First-principles data

monoclinic PdSb$_4$ (P2$_1$/c) | r2SCAN+rVV10 | wavelength of the dip in reflectivity: 550 nm | R at the reflectance dip: 55 %
cubic Al$_{16}$Hf$_6$Ir$_7$ (Fm$\bar{3}$m) | r2SCAN meta-GGA | volume per atom: 15.8 Å³/atom